Simulation summary

| Formula | Space group | System | Theory | Remark | Formation energy [eV] |
|---|---|---|---|---|---|
| KMo₂AgC₂ | P6̄m2 | neutral vacant molybdenum site, 24-atom supercell, elemental reference states | DFT-LDA | doubtful: it includes the strain energy of another functional's geometry | 2.72 |